Calculated properties

barium calcium tantalate (P-3m1, no. 164), strained +4.5% in shear between [1-100] and [11-20] / r2SCAN meta-GGA (remark: without LO-TO splitting) / ω_max(Γ): 832 cm-1
ordered Sc0.5In0.5N (R-3m, no. 166), biaxially strained by +1.5% in the (0001) plane / HSE06 hybrid DFT / calculated minimum direct band gap: 2.592 eV